{"compound": "amorphous SiO2 with 4.1 OH per nm²", "system": "those unreacted O-H bonds that were held in place (2 per cell) around the step O-H* + (O)2HfCl2* → (O)3HfCl* + HCl (earlier: HfCl4 binds at O-H and loses Cl as HCl, then the grafted group loses Cl as HCl to another O-H), 1.5 nm² cell", "method": "finite-field PBEsol", "remark": "not checked against measurements; one small patch, and a learned potential made the glass; the product may have lower forms; each bond is taken as a local mode", "sum of the infrared intensities of their stretching vibrations after the step, for light polarized along the surface normal [km/mol]": 16}
{"compound": "otherwise H-covered Si(001) (2 × 1), top layer Ge", "system": "band of the symmetric Ge-Si stretch of Si bonded to two Ge (one mode per cell) at the reacting site after the step SiH2* → Si* + H2(g) (bridging the two atoms of one dimer (Ge and Ge)), cell area 2.4 nm²", "method": "DFT (PBEsol)", "remark": "the product may have lower forms", "harmonic frequency [1/cm]": 383}
{"compound": "supported Sn_5 on the bare CoSi2(111) surface terminated by the Si-Co-Si trilayer", "system": "most stable isomer lying flat on the surface", "method": "r2SCAN+rVV10", "minimum intra-cluster Sn-Sn bond length [Å]": 3.29, "nearest-neighbour distance to surface Co [Å]": 2.69, "Bader net charge on the supported cluster (positive = electron-deficient) [e]": 1.46, "net Hirshfeld spin moment of the cluster [μB]": 0.0, "adhesion energy relative to the free cluster frozen in its supported geometry (positive = bound) [eV]": 11.66}
{"compound": "a-In–Ga–Zn–O with cation ratio In:Ga:Zn = 3:2:1", "system": "O atom (of a hydroxyl; neighbours In at 2.16 Å (which has 6 O), In at 2.30 Å (5 O), In at 2.37 Å (6 O); H at 0.979 Å; 0.98 Å from the defect) at interstitial H (charge +1; as a hydroxyl; nearest metals In at 2.5 Å, In at 2.5 Å, In at 2.6 Å, In at 3.1 Å and Ga at 3.3 Å)", "method": "r2SCAN meta-GGA", "remark": "not checked against measurements; a learned potential made the glass; without the cell's charged background, about 0.2 eV higher per unit of positive charge; with the core hole its sign may differ", "initial-state O 1s binding energy relative to the average for oxygen in the defect-free film [eV]": 0.91, "defect-induced initial-state shift in the O 1s binding energy of the same atom [eV]": 1.33}
{"compound": "cubic Al2Pt", "space_group": "Fm-3m, No. 225", "system": "Si replacing Al, rich limits from the elemental reference phases or the onset of spontaneous vacancy formation, neglecting secondary compound phases", "method": "optB86b-vdW on r2SCAN geometries", "remark": "not checked against measurements", "heat of solution of bulk silicon at the Pt-rich limit [eV]": -0.83, "heat of solution of bulk silicon at the Al-rich limit [eV]": 0.49}
{"compound": "a shorted capacitor of polar (Pca21) Hf0.5Zr0.5O2 (001) between Ta-ended TaN(111) electrodes", "system": "8 cation planes thick, ordered alloy, rock-salt TaN strained to fit the film, abrupt single-domain model, polarization counted from cubic fluorite, with 1/2 F added for each outermost cation at its top interface", "method": "TASK on r2SCAN+rVV10 geometries", "remark": "not checked against measurements; an electrode reconstructed", "polarisation-induced change in mean electron barrier Δφn (both interfaces, up state minus down state) [eV]": -0.79}
{"compound": "fluorinated monoclinic HfO2(-111), with 18.3 F per nm²", "system": "reaction HfBr* + F* + HBr(g) → HfBr2* + HF(g) at a top Hf atom (originally bonded to 6 F; already out on the surface, 6.3 Å from its lattice site), in a rebuilt form of the surface, 1.31 nm² cell", "method": "HSE06-D3(BJ)//r2SCAN+rVV10", "remark": "not checked against measurements; the surface has many rebuilt forms, and lower ones may exist; the surface is metastable, as it has a lower form", "reaction energy of the ligand uptake step [eV]": 0.12}
{"compound": "reaction CH2CH(CH2)O* + O* → CH2CH(CH)O* + OH* on the Pt(111) surface", "method": "harmonic transition-state theory on r2SCAN+rVV10//rev-vdW-DF2", "remark": "the same calculation in rev-vdW-DF2 missed its lab check on barriers", "log10 of the forward reaction rate per site in s⁻¹ at unit coverages and 200 °C": -1.3, "log10 of the forward reaction rate per site in s⁻¹ at unit coverages and 300 °C": 1.2, "log10 of the forward reaction rate per site in s⁻¹ at unit coverages and 400 °C": 2.9, "log10(k_rev/s⁻¹) at 300 °C, per site at unit coverages": 6.1}
{"compound": "C", "space_group": "Fd-3m", "system": "S on C's site next to S on C's site, charge +2, atom: C with 3 C at 1.52 to 1.54 Å and 1 S at 1.68 Å, 1.7 Å from the defect", "method": "HSE06 ΔSCF on r2SCAN geometries", "remark": "such values missed their lab check; one k-point can split like atoms by about 0.3 eV", "C 1s core-level shift relative to the perfect crystal [eV]": 2.50}
{"compound": "β-Si3N4(0001) terminated with 6.0 NH2/nm² and 6.0 NH/nm²", "system": "etch step (*N)2SiF2 + HF(g) + NH3(g) → (*N)SiF3 + *NH + NH3(g) (HF breaking the Si-N back bond, with NH3 as the proton's relay; once the site has reacted with 1 HF; the site also has a dative bond to *NH2), 1.50 nm² surface cell", "method": "rev-vdW-DF2//r2SCAN+rVV10", "remark": "not checked against measurements; other bonds change too", "overall reaction energy at the most favorable site found, separated reactants to separated products [eV]": -1.47}
{"compound": "F-doped silicon oxide (SiOF) with 7 at.% F (amorphous Si36F8O68 model)", "system": "reaction Si-F + H2S → Si-SH + HF of one molecule with one Si-F bond, at one 1.58 Å bond picked for a low transition state and for a low product, with the attacked Si bonded to 1 F and 3 O, and the leaving F to 1 Si", "method": "r2SCAN+rVV10", "remark": "the glass is a bond-switching model", "theoretical Γ-point band gap of the cell before the molecule is introduced [eV]": 6.46, "theoretical Eg(Γ) of the cell in the reactant complex [eV]": 4.36, "theoretical HOMO–LUMO gap of the transition-state cell at Γ [eV]": 6.28, "theoretical HOMO–LUMO gap of the product cell at Γ [eV]": 5.08}
{"compound": "bulk ZnO (P63mc) in which lead occupies 6.25% of the zinc positions (impurity density 2.6×10²¹ cm⁻³)", "system": "periodic dopants in charge state q = 0, undoped lattice parameters from r2SCAN, w/o SOC", "method": "TASK on r2SCAN geometries", "remark": "not checked against measurements", "relative conduction band velocity at EF assuming one electron per dopant (doped over undoped, with the dopant-array band-folding correction)": 0.85, "retained spectral weight (unfolded conduction band, at the level for 1 electron/dopant) [%]": 61, "proportion of conduction-band wavefunction weight on Pb sites at EF assuming one electron per dopant [%]": 11, "projected weight of the undoped conduction band on the atom to be replaced, at the level one electron per dopant would reach [%]": 2.7}